Task: estimate the AM05 result for Sn₂SbAs (No. 123) (remark: doubtful: it includes the strain energy of another functional's geometry).
Answer: energy of mixing ΔE_mix (reference states: SnAs and SnSb, both in space group Fm3̄m) 37.36 meV per atom